formula & space group & system & theory & remark & result \\
\hline
BeAg2GeSe4 & I-4 & Br substitutional on Se (Br_Se), substitution level 1/16 & PBEsol+D3(BJ) & - & net spin magnetisation per cell 0.923 μ_B; max. atomic spin moment m_s 0.125 μ_B \\
RbKS & Pnma & Ca substitutional on Rb (Ca_Rb), substitution level 1/8 & r²SCAN & - & net spin magnetisation per cell 1 μ_B; max. atomic spin moment m_s 0.127 μ_B \\
CaH2O2 & P-3m1 & neutral Ca vacancy (V_Ca), 45-atom supercell & GGA-PBEsol & - & net spin magnetisation per cell 2 μ_B; max. atomic spin moment m_s 0.081 μ_B \\
L12 MnNi3 & - & Cr substitutional on Ni (Cr_Ni), substitution level 1/24 & r²SCAN & doubtful & net spin magnetisation per cell 45.91 μ_B \\
SrAl2S4 & Cccm & neutral Sr vacancy, 28-atom cell & PBEsol+SOC & - & net spin magnetisation per cell 1.991 μ_B; max. atomic spin moment m_s 0.351 μ_B; largest single-atom μ_orb (magnitude) 0.010 μ_B \\
La3TaO7 & P-1 & N substitutional on O (N_O) (site 6 of 7), substitution level 1/28 & GGA-PBEsol & - & net spin magnetisation per cell 1 μ_B \\
CsNaPH & P3m1 & Ge substitutional on P (Ge_P), x_Ge = 16.7% & r²SCAN & - & net spin magnetisation per cell 1 μ_B; max. atomic spin moment m_s 0.062 μ_B \\
Ga3Al3P4As2 & Cm & neutral Ga-on-As antisite (site 2 of 2), 36-atom cell & r²SCAN+D3(BJ)-ATM & doubtful: the moment doesn't fit the electron count, so bands are partly filled on this k-mesh & net spin magnetisation per cell 1.037 μ_B; max. atomic spin moment m_s 0.171 μ_B \\
1T-hafnium diselenide & P-3m1 & Ru substitutional on Hf (Ru_Hf), x_Ru = 11.1% & r²SCAN+rVV10 & doubtful: the moment doesn't fit the electron count, so bands are partly filled on this k-mesh & net spin magnetisation per cell 1.854 μ_B; max. atomic spin moment m_s 1.190 μ_B \\
Sc3PdAg3O8 & C2/m & neutral Sc vacancy (V_Sc) (site 1 of 2), 30-atom supercell & GGA-PBEsol & doubtful & net spin magnetisation per cell 0.387 μ_B; max. atomic spin moment m_s 0.041 μ_B \\
VOF2 & Pnn2 & N substituting for O, 1 in 8 & r²SCAN+D3(BJ)-ATM & - & net spin magnetisation per cell 7 μ_B; max. atomic spin moment m_s 0.818 μ_B \\
pyrochlore indium germanate & - & Pt substitutional on In (Pt_In), substitution level 1/8 & r²SCAN+rVV10 & - & net spin magnetisation per cell 1 μ_B; max. atomic spin moment m_s 0.548 μ_B \\
Ti5Pt4NiGe5 & Cm & neutral Ti vacancy (site 1 of 5), 45-atom cell & r²SCAN & doubtful & net spin magnetisation per cell 1.983 μ_B \\
Rb4KH5 & R-3m & neutral H vacancy (V_H) (site 2 of 3), 40-atom supercell & LDA & - & net spin magnetisation per cell 1 μ_B; max. atomic spin moment m_s 0.174 μ_B \\
Nb3NiSe6 & P6322 & Co substitutional on Ni (Co_Ni), substitution level 1/4 & HSE & not the ground state & net spin magnetisation per cell 8.295 μ_B; max. atomic spin moment m_s 2.415 μ_B \\
Ag5InF8 & I-4 & neutral Ag vacancy (V_Ag) (4-fold site), 28-atom supercell & LDA & - & net spin magnetisation per cell 1 μ_B; max. atomic spin moment m_s 0.435 μ_B \\
iron tetrachloride & Cmmm & neutral Cl vacancy (V_Cl) (1-fold site), 40-atom supercell & r²SCAN+rVV10 & doubtful: the moment doesn't fit the electron count, so bands are partly filled on this k-mesh & net spin magnetisation per cell 1.545 μ_B; max. atomic spin moment m_s 3.857 μ_B \\
Li2AgInCl6 & R3 & Pb substituting for In, 1 in 4 & r²SCAN+rVV10 & - & net spin magnetisation per cell 1 μ_B; max. atomic spin moment m_s 0.114 μ_B \\
delafossite CuAlO2 & R-3m & Fe substituting for Cu, 14.3% Fe & r²SCAN & - & net spin magnetisation per cell 3 μ_B; max. atomic spin moment m_s 2.824 μ_B \\
PdSiS2Se & C2/m & As substituting for Se, 1 in 6 & SOGGA & - & net spin magnetisation per cell 0.999 μ_B; max. atomic spin moment m_s 0.181 μ_B \\
Ag3SbF12 & P-1 & neutral Ag vacancy (V_Ag) (2-fold site), 32-atom supercell & r²SCAN & - & net spin magnetisation per cell 1 μ_B; max. atomic spin moment m_s 0.573 μ_B \\
RhTeCl & - & neutral Rh vacancy in a sheet, 36-atom cell & r²SCAN & - & net spin magnetisation per cell 1 μ_B; max. atomic spin moment m_s 0.198 μ_B \\
Hg3ZrS2Cl6 & P21/c & Au substitutional on Hg (Au_Hg) (site 1 of 2), substitution level 1/6 & LDA & doubtful & net spin magnetisation per cell 0.000 μ_B; max. atomic spin moment m_s 0.000 μ_B \\
SrYCuSeTe2 & Cmcm & Ni substituting for Cu, 1 in 6 & BEEF-vdW & - & net spin magnetisation per cell 1 μ_B; max. atomic spin moment m_s 0.606 μ_B \\